DFT results

SrZnBiSb(100) slab in #139, 11.2 Å film by r2SCAN (remark: doubtful: the cell's symmetry or starting geometry may have kept it from a lower structure) -> surface energy σ 0.6 J m-2
Sc2ZrZn(110) slab in #123, 9.0 Å film by optB88-vdW (remark: doubtful: it includes the strain energy of another functional's geometry) -> surface energy σ 1.4 J m-2
HfZrB4 in P6/mmm, (11-20) surface, 6.3 Å film by r2SCAN -> surface energy σ 3.6 J m-2
CdSb2(0001) slab in #164, 21.9 Å film by PET-MAD-S 1.6 (machine-learned potential) -> surface energy σ 0.9 J m-2
Pt5Cu2Ga(100) slab in #55, 5.4 Å film by r2SCAN -> surface energy σ 1.9 J m-2
CsRbTlSb(100) slab in #44, 9.2 Å film by PET-OMat-S (machine-learned potential) -> surface energy σ 0.1 J m-2
Y4Ag2InGa(11-20) slab in #166, 7.7 Å film by PET-OMAD-S (machine-learned potential) -> surface energy σ 1.0 J m-2
BaAgInP2(001) slab in #12, 9.1 Å film by HSE12 (remark: doubtful: it includes the strain energy of another functional's geometry) -> surface energy σ 0.3 J m-2
La3ZnAl3Si2(10-10) slab in #189, 12.5 Å film by r²SCAN+SOC (remark: doubtful: it includes the strain energy of another functional's geometry) -> surface energy σ 1.0 J m-2
Pt2AuSn4(0001) slab in #166, 9.2 Å film by HSE06 (remark: doubtful: it includes the strain energy of another functional's geometry) -> surface energy σ 0.9 J m-2
Rb4BeP2(11-20) slab in #166, 5.7 Å film by r2SCAN -> surface energy σ 0.2 J m-2
Ti2Ta2C3(001) slab in #12, 5.2 Å film by r2SCAN -> surface energy σ 2.4 J m-2
SrGeV2O8(100) slab in #12, 12.6 Å film by HSE06 -> surface energy σ 1.9 J m-2
ZrV2B2(100) slab in #139, 6.8 Å film by HSE06 (remark: doubtful: it includes the strain energy of another functional's geometry) -> surface energy σ 3.3 J m-2
GaAl2PSb2(100) slab in #44, 4.2 Å film by HSE06 -> surface energy σ 0.5 J m-2
Au3Cu7(100) slab in #12, 6.6 Å film by r²SCAN-L (remark: doubtful: it includes the strain energy of another functional's geometry) -> surface energy σ 1.3 J m-2
Na4CdAs2(11-20) slab in #166, 5.1 Å film by PET-MAD-S 1.6 (machine-learned potential) -> surface energy σ 0.3 J m-2
RbNa4I5(010) slab in #12, 4.6 Å film by PBEsol -> surface energy σ 0.2 J m-2
TiPt2Zn2(100) slab in #12, 9.2 Å film by SevenNet-l3i5 (machine-learned potential) -> surface energy σ 1.4 J m-2
AlGeP(11-20) slab in #156, 5.9 Å film by r2SCAN -> surface energy σ 1.1 J m-2
PbBrI(010) slab in #62, 11.2 Å film by rMS-RPBEl (remark: doubtful: it includes the strain energy of another functional's geometry) -> surface energy σ 0.0 J m-2
MnFe2B(110) slab in #82, 11.8 Å film by HSE06 (remark: doubtful: it includes the strain energy of another functional's geometry) -> surface energy σ 1.6 J m-2
Ca3Pd(100) slab in #62, 7.7 Å film by MACE-MPA-0 (machine-learned potential) -> surface energy σ 0.5 J m-2
ScSbTe in I4/mmm, (100) surface, 10.3 Å film by HSE06 (remark: doubtful: it includes the strain energy of another functional's geometry) -> surface energy σ 0.6 J m-2